We ran DFT-LDA on a (010) slab of B27 titanium monosilicide (5.4 Å film) and found that its E_surf is 2.29 J m-2.

When a (110) slab of B2 IrAl (space group Pm-3m) (8.5 Å film) is calculated with PET-OMat-S (machine-learned potential), the E_surf is 1.84 J m-2.

When a (11-20) slab of NaTaN2 (space group R-3m) (7.8 Å film) is calculated with SevenNet-0 (machine-learned potential), the E_surf is 1.45 J m-2.

We ran GGA-PBE on the (110) surface of CsNaAu2 (space group P4/mmm) (5.6 Å film) and found that its E_surf is 0.15 J m-2.